Formula  Space group  Case  Theory  Remark  Result
(110) TiIrCoSi surface  F-43m, no. 216  4.2 Å thick layer  SevenNet-0 (machine-learned potential)  not the ground state  E_surf 1.18 J/m^2
(11-20) IrCo2 surface  P-6m2, no. 187  3.9 Å thick layer  DFT-PBEsol  not the ground state  work function Φ 4.73 eV
Sb4SiS8  F-43m, no. 216  -  MS2  -  formation enthalpy -0.33 eV per atom
Cu2Al2SeTe3  C2  -  DFT-r2SCAN  -  formation enthalpy -0.50 eV per atom
KSnH  Ama2  -  PET-OMat-S+D3(BJ) (machine-learned potential)  without LO-TO splitting  top zone-centre optical mode 1406 cm⁻¹
Sc4ZnPt7  P1, no. 1  dopants on nearby sites  DFT-r2SCAN  -  closest separation of the Zn atom pair 2.821 Å
(100) Ni2AgSn surface  Ama2, no. 40  6.6 Å thick layer  DFT-r2SCAN  -  mean density of states in a window of roughly ±0.2 eV centred on E_F 0.662 states/eV per atom
Sn8Si7C  P1, no. 1  -  HSE03  -  mean density of states in a window of roughly ±0.4 eV centred on E_F 0.101 states/eV per atom